## LaBiO₂Se (space group Amm2), no spin
DFT (r2SCAN) results
mass density: 7.57 g/cm³
crystal binding energy relative to isolated atoms: 5.08 eV per atom

## BaPd2BiSb (space group P4/nmm)
DFT (r2SCAN) results
mass density: 8.88 g/cm³
energy relative to the most stable decomposition products: -12 meV per atom
crystal binding energy relative to isolated atoms: 3.81 eV per atom
DOS(E_F): 0.51 per eV per atom

## ZrTiNb8 (space group R3m)
DFT (r2SCAN) results
mass density: 7.98 g/cm³
crystal binding energy relative to isolated atoms: 6.13 eV per atom
DOS(E_F): 1.414 per eV per atom

## CuSn (space group P6/mmm)
DFT (PBE) results
mass density: 7.61 g/cm³
energy relative to the most stable decomposition products: 94 meV per atom
crystal binding energy relative to isolated atoms: 3.28 eV per atom
DOS(E_F): 0.46 per eV per atom

## Ti₂CN (space group R-3m)
DFT (r2SCAN) results
mass density: 5.16 g/cm³
energy relative to the most stable decomposition products: 1 meV per atom
crystal binding energy relative to isolated atoms: 6.94 eV per atom
DOS(E_F): 0.33 per eV per atom

## Sr₂MnZnSb₂F₂ (space group P-4m2)
DFT (r2SCAN) results
mass density: 5.46 g/cm³
energy relative to the most stable decomposition products: -5 meV per atom
crystal binding energy relative to isolated atoms: 3.92 eV per atom

## BaB₂C₅ (space group C2)
DFT (PBEsol) results
mass density: 3.45 g/cm³

## Ba₂HgP₂ (space group Ibam)
DFT (r2SCAN) results
mass density: 5.72 g/cm³
energy relative to the most stable decomposition products: 83 meV per atom
crystal binding energy relative to isolated atoms: 3.19 eV per atom

## Mg(N₃)₂ (space group Pnnm)
DFT (r2SCAN) results
mass density: 1.87 g/cm³
energy relative to the most stable decomposition products: 249 meV per atom
crystal binding energy relative to isolated atoms: 4.33 eV per atom

## Tl3SbS3 (space group R3m)
DFT (PBE) results
mass density: 6.55 g/cm³
energy relative to the most stable decomposition products: 49 meV per atom
crystal binding energy relative to isolated atoms: 2.86 eV per atom

## CaIrSb (space group F-43m)
DFT (r2SCAN) results
mass density: 8.46 g/cm³
energy relative to the most stable decomposition products: 281 meV per atom
crystal binding energy relative to isolated atoms: 4.42 eV per atom
DOS(E_F): 0.88 per eV per atom

## KNbO₃ (space group R3m)
DFT (r2SCAN) results
mass density: 2.15 g/cm³
energy relative to the most stable decomposition products: 795 meV per atom
crystal binding energy relative to isolated atoms: 5.14 eV per atom
expt.: KNbO3 (Amm2): density = 4.59 g/cm³ (298 K)

## CsSiBr₃ (space group R-3m)
r2SCAN+rVV10 results
mass density: 3.42 g/cm³
crystal binding energy relative to isolated atoms: 3.08 eV per atom

## MgGeP₂ (space group P-4m2)
DFT (r2SCAN) results
mass density: 3.00 g/cm³
energy relative to the most stable decomposition products: 72 meV per atom
crystal binding energy relative to isolated atoms: 3.42 eV per atom
expt.: MgGeP2 (sphalerite, F-43m): density = 2.92 g/cm³ (298 K, X-ray)

## TiPd₃Zn₂H (space group Cmmm)
DFT (r2SCAN) results
mass density: 9.17 g/cm³
energy relative to the most stable decomposition products: 201 meV per atom
crystal binding energy relative to isolated atoms: 3.58 eV per atom
DOS(E_F): 0.44 per eV per atom

## Pb₂VO₂(SeO₃)₂Cl (space group P2₁)
DFT (r2SCAN) results
mass density: 5.88 g/cm³
energy relative to the most stable decomposition products: -3 meV per atom
crystal binding energy relative to isolated atoms: 4.28 eV per atom
expt.: Pb2VO2(SeO3)2Cl (monoclinic): density = 5.926 g/cm³ (calculated from X-ray cell)